DFT results

Within DFT-r2SCAN, CdPd8Te6 (P1) (far pair) (remark: doubtful: the reference from which the result counts may be unsound) is found to have an interaction energy of the pair (negative for attraction) of 0.036 eV.
Within DFT-r2SCAN, cubic Y3Fe4Ga4 (001) (I-43m, #217) (3.6 Å film) is found to have a density of states within about 0.2 eV of the Fermi level of 0.838 states/eV per atom, a spin polarisation near the Fermi level of 1.52 % and a largest spin moment on one atom of 2.594 μB.
Within SevenNet-l3i5 (machine-learned potential), cubic Pt3S2O2 (P4_232, #208) is found to have a volume of 16.1 Å³ per atom.
Within DFT-r2SCAN, a neutral Sn-on-Pt antisite (Sn_Pt) in tetragonal PtPdSn4 (P4/mmm, #123) (24-atom cell, from the pure elements) is found to have a formation energy of 2.85 eV.
Within rVV10, a sheet of BaBi2F12 (P-1) (1 layer) is found to have a calculated smallest direct gap of 2.636 eV.
orthorhombic Ta3W2Mo3 (010) (Immm, #71) (4.5 Å film) was studied in DFT (LDA), where its work function equals 4.52 eV.
A thin (10-10)-oriented layer of Mg5Cu (about 9 Å thick ({11-20} on the underlying hexagonal axes), with Zn for the outermost Mg) was studied in DFT-r2SCAN, where its work function equals 4.16 eV.
Within rMS-RPBEl, cubic Co3NiMn4 (Im-3m, #229) (remark: doubtful: it includes the strain energy of another functional's geometry) is found to have a formation energy of -0.17 eV per atom.